Within PBE+D3(BJ), a 2D slab of CuTeBr (Fddd) (1 layer) is found to have an electron affinity of 4.24 eV.
A 2D slab of Bi2Te3 (R-3m) (2 layers) was studied in DFT (LDA), where its electron affinity equals 4.62 eV. In experiments on Bi2Te3 (R-3m), the electron affinity is 5.2 eV.
Within hybrid DFT (HSE06), a slab model of the (110) surface of TiSnS4 (about 8 Å thick (on the ordered crystal's own axes)) is found to have an electron affinity of 5.17 eV.
the (010) ordered Ga0.5Al0.5P0.75As0.25 surface (Cm) (9.8 Å film) was studied in HSE06@PBE, where its electron affinity equals 3.70 eV.
Within PBE+D4, a sheet of As4P3I3 (Cm) (1 layer) (remark: doubtful) is found to have an electron affinity of 4.88 eV.
Within DFT-PBEsol, the (110) rock-salt BaSe surface (11.6 Å film) is found to have an electron affinity of 2.35 eV. When BaSe (cubic, Fm-3m) is measured, the electron affinity is 0.95 eV (298 K).
Within HSE06@PBE, the (111) vacancy-ordered double perovskite Cs2TeCl6 surface (6.0 Å film) is found to have an electron affinity of 2.97 eV.
Within optB88-vdW, the (11-20) ferroelectric LiNbO3 surface (10.3 Å film) is found to have an electron affinity of 4.05 eV. Measurements on LiNbO3 (R3c) find an electron affinity of 1.5 eV.